tetragonal (P42/nmc) HfO2 with La on 6.25% of the cation sites, Y on 6.25% of the cation sites and compensating vacancies on 3.12% of the O sites, stress-free, one quasi-random Hf28La2Y2O62 cell / DFT-PBEsol (remark: not checked against measurements; the tetragonal cell is distorted, and is tetragonal only on average) / mean optical permittivity 5.07
polar orthorhombic (Pca21) Hf0.5Zr0.5O2 with Te on 12.5% of the cation sites, stress-free, one quasi-random Hf14Zr14Te4O64 cell / DFT-r2SCAN (remark: not checked against measurements) / mean optical permittivity 5.13
polar orthorhombic (Pca21) HfO2 with Sc on 6.25% of the cation sites and W on 3.12% of the cation sites, stress-free, one quasi-random Hf29Sc2WO64 cell / DFT (LDA) (remark: not checked against measurements) / mean optical permittivity 5.26
tetragonal (P42/nmc) HfO2 with Mg on 3.12% of the cation sites and compensating vacancies on 1.56% of the O sites, clamped to the polar phase's (001) plane at -3% biaxial strain, in its own lowest orientation, one quasi-random Hf31MgO63 cell / DFT (LDA) (remark: not checked against measurements; the tetragonal cell is distorted, and is tetragonal only on average) / mean optical permittivity 5.11
Hf0.5Zr0.5O2 in the tetragonal P42/nmc structure with Lu replacing 12.5% of the cations, charge-balanced by vacancies on 3.12% of the O sites, σ = 0, single SQS configuration, Hf14Zr14Lu4O62 / DFT (LDA) (remark: not checked against measurements) / mean optical permittivity 5.26
ZrO2 in the tetragonal P42/nmc structure with Fe replacing 6.25% of the cations, charge-balanced by vacancies on 1.56% of the O sites, σ = 0, single SQS configuration, Zr30Fe2O63 / r²SCAN+rVV10 (remark: not checked against measurements; the cell is held, and may deform if free) / mean optical permittivity 5.16
Hf0.5Zr0.5O2 with the monoclinic P21/c structure and dual cation substitution by In (3.12%) and Ta (3.12%), σ = 0, single SQS configuration, Hf15Zr15InTaO64 / DFT (LDA) (remark: not checked against measurements) / mean optical permittivity 5.16
Hf0.5Zr0.5O2 (Pca2₁) doped with Ti at 3.12% of the cation sublattice, σ = 0, single SQS configuration, Zr16Hf15TiO64 / DFT-HSE06 (remark: not checked against measurements) / mean optical permittivity 4.60
P21/c monoclinic phase of ZrO2 with Ga dopants at 6.25% of cation sites and charge-neutralizing O vacancies at 1.56% of sites, lattice-matched to the polar phase's (111) plane under +2% biaxial strain, own minimum-energy orientation, cation disorder from a single Zr30Ga2O63 SQS / DFT-r2SCAN (remark: not checked against measurements) / mean optical permittivity 4.94
tetragonal (P42/nmc) Hf0.5Zr0.5O2 with uncompensated O vacancies on 1.56% of the O sites, lattice-matched to the polar phase's (111) plane under 0% biaxial strain, own minimum-energy orientation, cation disorder from a single Hf16Zr16O63 SQS / DFT (LDA) (remark: not checked against measurements) / mean optical permittivity 5.64
polar orthorhombic (Pca21) Hf0.5Zr0.5O2 with La on 12.5% of the cation sites, Ge on 6.25% of the cation sites and compensating vacancies on 3.12% of the O sites, stress-free, one quasi-random Hf13Zr13La4Ge2O62 cell / r²SCAN+rVV10 (remark: not checked against measurements) / mean optical permittivity 4.74
HfO2:Sb (Pca2₁, 18.8% cation-site substitution, 4.69% of O sites vacant for charge balance), σ = 0, single SQS configuration, Hf26Sb6O61 / DFT-HSE06 (remark: not checked against measurements) / mean optical permittivity 4.65